## clean (110) facet of Mo, 1,2,4-triazole adsorbed, A = 1.12 nm², P = 10 Pa
transition-state theory on rev-vdW-DF2//r2SCAN+rVV10 results
remark: this method missed its lab check on desorption
log10 of the equilibrium fractional coverage by the intact molecule, ignoring reactions (250 °C): 0.0

## amorphous SiO2 with 4.1×10¹⁴ OH/cm², (cyclopentadienyl)tris(dimethylamido)hafnium adsorbed on a full inhibitor layer of butyl(dimethylamino)dimethylsilane (bound by SiMe2(nBu)(NMe2) + H* → SiC6H15* + C2H7N; 2.1 per nm²), A = 1.45 nm², P = 10 Pa
transition-state theory on rev-vdW-DF2//r2SCAN+rVV10 results
remark: not checked against measurements; one patch of a glass that a learned potential made; the slab has a lower form; with estimated vibrations
log10 of the equilibrium fractional coverage by the intact molecule, ignoring reactions (250 °C): -9.3

## TiN (100), bare, RuO4 adsorbed on a full inhibitor layer of pyridine (bound by pyridine → C5H4N* + ½ H2; 4.5 per nm²), less one molecule per cell,, A = 1.78 nm², P = 10 Pa
transition-state theory on optB88-vdW//r2SCAN+rVV10 results
remark: not checked against measurements; its electronic state is in doubt; with estimated vibrations
log10 of the equilibrium fractional coverage by the intact molecule, ignoring reactions (250 °C): 0.0

## amorphous Si3N4 surface with 4.3 NH2 nm⁻² and 4.3 NH nm⁻², bis(ethylcyclopentadienyl)ruthenium adsorbed on a full inhibitor layer of butylamine (bound by BuNH2 → C4H11N*; 1.7 per nm²), A = 1.16 nm², P = 10 Pa
transition-state theory on ωB97M-V//r2SCAN+rVV10 results
remark: not checked against measurements; one patch of a glass that a learned potential made; the reference layer relaxed to a lower form; the slab has a lower form; with estimated vibrations
log10 of the equilibrium fractional coverage by the intact molecule, ignoring reactions (250 °C): -2.8

## clean (110) facet of W, tetraisopropoxohafnium adsorbed on a full inhibitor layer of (dimethylamino)trimethylsilane (bound by SiMe3(NMe2) → SiC5H14N* + ½ H2; 2.0 per nm²), A = 1.48 nm², P = 10 Pa
transition-state theory on r2SCAN+rVV10 results
remark: not checked against measurements; with estimated vibrations
log10 of the equilibrium fractional coverage by the intact molecule, ignoring reactions (250 °C): -8.8

## wurtzite CoO(0001) with 5.7 bridging OH per nm² (a model of native cobalt oxide), tetrakis(dimethylamido)molybdenum adsorbed, A = 1.40 nm², P = 10 Pa
transition-state theory on optB88-vdW//r2SCAN+rVV10 results
remark: not checked against measurements; an electron probably moves on adsorption; includes a rearrangement of the surface; this method nearly closes the oxide's gap
log10 of the equilibrium fractional coverage by the intact molecule, ignoring reactions (250 °C): 0.0

## clean (0001) facet of Ru, (2,4-dimethylpentadienyl)(ethylcyclopentadienyl)ruthenium adsorbed on a full inhibitor layer of aniline (bound by aniline → C6H6N* + ½ H2; 1.9 per nm²), A = 1.57 nm², P = 10 Pa
transition-state theory on rev-vdW-DF2//r2SCAN+rVV10 results
remark: not checked against measurements; with estimated vibrations
log10 of the equilibrium fractional coverage by the intact molecule, ignoring reactions (250 °C): -7.2

## amorphous HfO2 with 6.7 OH per nm², tetrakis(dimethylamido)hafnium adsorbed on a full inhibitor layer of trimethoxy(phenyl)silane (bound by SiPh(OMe)3 + H* → SiC8H11O2* + CH4O; 2.5 per nm²), 1.19 nm² cell, gas at 10 Pa
transition-state theory on optB88-vdW//r2SCAN+rVV10 results
remark: not checked against measurements; one patch of a glass that a learned potential made; with estimated vibrations
log10 of the equilibrium fractional coverage by the intact molecule, ignoring reactions (250 °C): -5.5